Simulation summary

Formula	Symmetry	Case	Theory	Remark	Result
monoclinic HfO2	P21/c	As on O's site, on the O site with 3 Hf neighbours at a mean 2.08 Å, net spin 0 μB at charge +3 and 1 μB at charge +2, in a metastable form at charge +3	DD-r2SCAN + one-dimensional multiphonon theory with HSE06 coupling	it has rearranged away from the named sites; one charge is never the lowest (negative U); other routes probably dominate; depends on where the coupling is taken; such values missed their lab check badly, and real capture can be far faster	direct multiphonon electron capture cross-section at 300 K, charge state +3 7.5e-22 cm²
α-quartz SiO$_{2}$	P3$_{2}$21, trigonal	H$_\text{i}$–C$_\text{O}$, N↑ − N↓ equivalent to 1 μB at q = 0 and 0 μB at q = -1	HISS + one-dimensional multiphonon theory with HSE06 coupling	depends on where the coupling is taken; such values missed their lab check badly, and real capture can be far faster	direct multiphonon electron capture cross-section at 300 K, charge state 0 1e-20 cm²
3C-SiC	-	Ni$_\text{Si}$ defect, N↑ − N↓ equivalent to 2 μB at q = 0 and 3 μB at q = -1	r2SCAN + one-dimensional multiphonon theory with HSE06 coupling	from an extrapolated curve; other routes probably dominate; such values missed their lab check badly, and real capture can be far faster	σ$_{p}$(T = 300 K) for direct multiphonon capture of a hole at a defect of charge -1 3.1e-16 cm²
wurtzite GaN	P63mc	interstitial Mo, net spin 2 μB at charge +2 and 1 μB at charge +1	DD-r2SCAN + one-dimensional multiphonon theory with HSE06 coupling	from an extrapolated curve; near or past the s-wave limit, so it only shows fast capture; such values missed their lab check badly, and real capture can be far faster	direct multiphonon electron capture cross-section at 300 K, charge state +2 1.2e-13 cm²
beta-Si$_{3}$N$_{4}$	-	H$_\text{i}$–C$_\text{Si}$, net magnetization 1 μB (q = 0), 0 μB (q = -1), metastable geometry for q = -1	HSE06 + one-dimensional multiphonon theory	one charge is never the lowest (negative U); it has rearranged away from the named sites; from an extrapolated curve; other routes probably dominate; depends on where the coupling is taken; such values missed their lab check badly, and real capture can be far faster	σ$_{p}$(T = 300 K) for direct multiphonon capture of a hole at a defect of charge -1 2.6e-22 cm²; σ$_{p}$(T = 150 K) for direct multiphonon capture of a hole at a defect of charge -1 2.4e-22 cm²; σ$_{p}$(T = 450 K) for direct multiphonon capture of a hole at a defect of charge -1 6.8e-22 cm²; direct multiphonon hole capture coefficient at 300 K for the defect in charge state -1 3e-15 cm³/s; thermal activation energy of σ$_{p}$ near 300 K, hole capture by the defect in charge state -1 0.04 eV
diamond cubic Si	Fd-3m	Fe on Si's site, net spin 4 μB at charge 0 and 5 μB at charge -1	DD-r2SCAN + one-dimensional multiphonon theory with HSE06 coupling	the spin is unsure; from an extrapolated curve; other routes probably dominate; such values missed their lab check badly, and real capture can be far faster	σ$_{p}$(T = 300 K) for direct multiphonon capture of a hole at a defect of charge -1 2.4e-18 cm²